Simulation summary

## monoclinic (P21/c) ZrO2 with La on 12.5% of the cation sites, Ge on 6.25% of the cation sites and compensating vacancies on 3.12% of the O sites, stress-free, one quasi-random Zr26La4Ge2O62 cell
LDA results
remark: not checked against measurements
ε_∞ (mean): 5.17

## monoclinic P21/c ZrO2 co-doped with Lu (12.5%) and Nb (12.5%) on the cation sublattice, fully relaxed Zr24Lu4Nb4O64 supercell, one special quasi-random structure
HSE06 results
remark: not checked against measurements
ε_∞ (mean): 4.57

## tetragonal (P42/nmc) ZrO2 co-doped with 6.25 at.% La and 3.12 at.% Mo (cation basis), fully relaxed Zr29La2MoO64 supercell, one special quasi-random structure
LDA results
remark: not checked against measurements
ε_∞ (mean): 5.62

## polar orthorhombic (Pca21) ZrO2 with Sn on 6.25% of the cation sites, fully relaxed Zr30Sn2O64 supercell, one special quasi-random structure
HSE06 results
remark: not checked against measurements
ε_∞ (mean): 4.65

## monoclinic (P21/c) ZrO2 with Ga on 12.5% of the cation sites and Nb on 12.5% of the cation sites, stress-free, one quasi-random Zr24Ga4Nb4O64 cell
LDA results
remark: not checked against measurements
ε_∞ (mean): 5.46

## tetragonal (P42/nmc) HfO2 co-doped with 12.5 at.% Sc and 12.5 at.% Nb (cation basis), fully relaxed Hf24Sc4Nb4O64 supercell, one special quasi-random structure
r²SCAN+rVV10 results
remark: not checked against measurements; the tetragonal cell is distorted, and is tetragonal only on average
ε_∞ (mean): 4.91

## polar orthorhombic ZrO2 (space group Pca2_1) with 6.25% of the cations replaced by La and 6.25% by Ta, fully relaxed Zr28La2Ta2O64 supercell, one special quasi-random structure
r²SCAN results
remark: not checked against measurements
ε_∞ (mean): 5.05

## tetragonal (P42/nmc) Hf0.5Zr0.5O2 with Sc on 12.5% of the cation sites and compensating vacancies on 3.12% of the O sites, stress-free, one quasi-random Hf14Zr14Sc4O62 cell
HSE06 results
remark: not checked against measurements
ε_∞ (mean): 4.52

## tetragonal (P42/nmc) Hf0.5Zr0.5O2 with uncompensated vacancies on 3.12% of the O sites, clamped to the polar phase's (001) plane at 0% biaxial strain, in its own lowest orientation, one quasi-random Hf16Zr16O62 cell
PBEsol results
remark: not checked against measurements
ε_∞ (mean): 5.84

## Y,Ti-codoped polar orthorhombic (Pca2_1) HfO2 with Y on 6.25% and Ti on 3.12% of the cation sites and compensating vacancies on 1.56% of the O sites, fully relaxed Hf29Y2TiO63 supercell, one special quasi-random structure
PBEsol results
remark: not checked against measurements
ε_∞ (mean): 5.12

## tetragonal (P42/nmc) Hf0.5Zr0.5O2 with Ga on 18.8% of the cation sites and compensating vacancies on 4.69% of the O sites, stress-free, one quasi-random Hf13Zr13Ga6O61 cell
r²SCAN results
remark: not checked against measurements; the tetragonal cell is distorted, and is tetragonal only on average
ε_∞ (mean): 4.63

## Bi-doped m-ZrO2 (P21/c), 6.25 cat% Bi, with 1.56% compensating O vacancies, fully relaxed Zr30Bi2O63 supercell, one special quasi-random structure
LDA results
remark: not checked against measurements
ε_∞ (mean): 5.43

## tetragonal (P42/nmc) HfO2 with Al on 12.5% of the cation sites and compensating vacancies on 3.12% of the O sites, with the dopants clustered on neighbouring sites, Hf28Al4O62 cell at its equilibrium lattice parameters
HSE06 results
remark: not checked against measurements; the tetragonal cell is distorted, and is tetragonal only on average
ε_∞ (mean): 4.18

## t-phase Hf0.25Zr0.75O2 (space group P42/nmc), fully relaxed Zr24Hf8O64 supercell, one special quasi-random structure
r²SCAN+rVV10 results
remark: not checked against measurements
ε_∞ (mean): 5.02

## charge-compensated Sm-doped tetragonal Hf0.5Zr0.5O2 (P42/nmc) with Sm on 6.25% of cation sites and vacancies on 1.56% of O sites, fully relaxed Hf15Zr15Sm2O63 supercell, one special quasi-random structure
HSE06 results
remark: not checked against measurements; the tetragonal cell is distorted, and is tetragonal only on average
ε_∞ (mean): 4.53

## tetragonal (P42/nmc) HfO2 co-doped with 9.38 at.% Sc and 9.38 at.% P (cation basis), fully relaxed Hf26Sc3P3O64 supercell, one special quasi-random structure
r²SCAN+rVV10 results
remark: not checked against measurements; the tetragonal cell is distorted, and is tetragonal only on average; the cell is held, and may deform if free
ε_∞ (mean): 4.53

## La,Gd-codoped polar orthorhombic (Pca2_1) Hf0.5Zr0.5O2 with La on 3.12% and Gd on 3.12% of the cation sites and compensating vacancies on 1.56% of the O sites, fully relaxed Hf15Zr15LaGdO63 supercell, one special quasi-random structure
r²SCAN+rVV10 results
remark: not checked against measurements
ε_∞ (mean): 4.86

## Mg-doped m-HfO2 (P21/c), 3.12 cat% Mg, with 1.56% compensating O vacancies, fully relaxed Hf31MgO63 supercell, one special quasi-random structure
PBEsol results
remark: not checked against measurements
ε_∞ (mean): 4.87

## monoclinic (P21/c) HfO2 with Pb on 9.38% of the cation sites and compensating vacancies on 4.69% of the O sites, stress-free, one quasi-random Hf29Pb3O61 cell
r²SCAN results
remark: not checked against measurements
ε_∞ (mean): 4.78

## tetragonal (P42/nmc) HfO2 co-doped with 6.25 at.% Gd and 6.25 at.% Nb (cation basis), fully relaxed Hf28Gd2Nb2O64 supercell, one special quasi-random structure
PBEsol results
remark: not checked against measurements; the tetragonal cell is distorted, and is tetragonal only on average
ε_∞ (mean): 5.22

## polar orthorhombic (Pca21) HfO2 with C on 3.12% of the cation sites, fully relaxed Hf31CO64 supercell, one special quasi-random structure
HSE06 results
remark: not checked against measurements
ε_∞ (mean): 4.35

## charge-compensated Dy-doped tetragonal HfO2 (P42/nmc) with Dy on 6.25% of cation sites and vacancies on 1.56% of O sites, fully relaxed Hf30Dy2O63 supercell, one special quasi-random structure
r²SCAN results
remark: not checked against measurements; the tetragonal cell is distorted, and is tetragonal only on average; the atoms moved further after the cell was relaxed, which leaves some stress
ε_∞ (mean): 4.65

## tetragonal (P42/nmc) ZrO2 co-doped with 3.12 at.% Ca and 3.12 at.% Mo (cation basis), fully relaxed Zr30CaMoO64 supercell, one special quasi-random structure
HSE06 results
remark: not checked against measurements
ε_∞ (mean): 4.72

## Yb-doped m-Hf0.5Zr0.5O2 (P21/c), 12.5 cat% Yb, with 3.12% compensating O vacancies, fully relaxed Hf14Zr14Yb4O62 supercell, one special quasi-random structure
r²SCAN results
remark: not checked against measurements
ε_∞ (mean): 4.53